Calculated properties

Crystal  Space group  Case  Functional  Remark  Result
ordered Zn0.5Cd0.5Ni2O4  F-43m  -  MACE-MPA-0 (machine-learned potential)  without LO-TO splitting  top zone-centre optical mode 608 1/cm
LiBGeO4  I-4  -2.4% biaxial strain parallel to (001)  GGA-PBEsol  -  me* 0.58 m_0
V3Co2NiSi3  P3m1  -  GGA-PBEsol  -  average DOS within approximately ±0.2 eV of the Fermi level 0.555 states/eV per atom; largest atomic spin magnetic moment 0.000 μB
Fe3Co3Mg2C2  P4mm  +1% [110] uniaxial strain, lateral dimensions fixed  LDA  -  average DOS within approximately ±0.2 eV of the Fermi level 0.816 states/eV per atom; DOS spin polarization near EF -62.80 %; largest atomic spin magnetic moment 1.382 μB
Y2Mn2S7  Fd-3m  spin-paired calculation  GGA-PBEsol  -  average volume per atom 18.5 Å³ per atom
Sn3GeSe4  P4/mmm  -  HSE  -  computed VBM–CBM gap 0.00 eV
Ge5C7  P3m1  -  GGA-PBE  -  average DOS within approximately ±0.4 eV of the Fermi level 0.144 states/eV per atom
Hg3SSeTe  P3m1  -  GGA-PBE  -  average volume per atom 31.5 Å³ per atom